DFT results

With r²SCAN+SOC, we obtain for Al5PSb4 (space group R3m) a harmonic mean of the directional hole effective masses of 0.206 mₑ.
With rVV10, we obtain for Bi4Se4I3Cl (space group Cm) a harmonic mean of the directional hole effective masses of 0.811 mₑ, a VRH shear modulus G of 11.77 GPa, a Young's modulus (Voigt–Reuss–Hill average) of 30.27 GPa, a Γ-point frequency of the computational cell's topmost phonon branch of 176.4 cm-1, an energy of mixing ΔE_mix (reference states: BiSeI and BiSeCl, both in space group P63mc) of 5.623 meV atom⁻¹ and a Poisson's ratio (Hill) of 0.286.
Calculations on LiCu2SbS4 (space group I-42m) with r²SCAN+SOC yield a harmonic mean of the directional hole effective masses of 0.389 mₑ.
With DFT-PBEsol, we obtain for Al2PBi (space group Pmc21) (remark: doubtful: the gap is so narrow that the bands may be inverted) a harmonic mean of the directional hole effective masses of 0.250 mₑ.
With DFT-PBEsol, we obtain for LuInSi2O7 (space group C2) a harmonic mean of the directional hole effective masses of 2.700 mₑ, a VRH shear modulus G of 62.98 GPa, a Young's modulus (Voigt–Reuss–Hill average) of 166.3 GPa, a Poisson's ratio (Hill) of 0.320 and a vL (polycrystal) of 6.499 km s⁻¹.
With AM05, we obtain for Rb2GeClBr3 (space group Immm) a harmonic mean of the directional hole effective masses of 0.172 mₑ.
With DFT-r2SCAN, we obtain for Sr2YAgSe4 (space group P2/m) a harmonic mean of the directional hole effective masses of 0.536 mₑ.
With AM05, we obtain for CsRbIn2I6 (space group Cm) (remark: doubtful) a harmonic mean of the directional hole effective masses of 1.320 mₑ.
Calculations on ZrGeO4 (space group I41md) with r²SCAN+rVV10 yield a harmonic mean of the directional hole effective masses of 1.738 mₑ.
Calculations on Al4AsSb3 (space group Amm2) with DFT (LDA) yield a harmonic mean of the directional hole effective masses of 0.178 mₑ.
With r²SCAN+D3(BJ)-ATM, we obtain for YAgTeSe (space group Cmm2) a harmonic mean of the directional hole effective masses of 0.472 mₑ and a Γ-point frequency of the computational cell's topmost phonon branch of 187.6 cm-1.
With DFT-r2SCAN, we obtain for MgCdAl4O8 (space group F-43m) (remark: doubtful) a harmonic mean of the directional hole effective masses of 1.125 mₑ.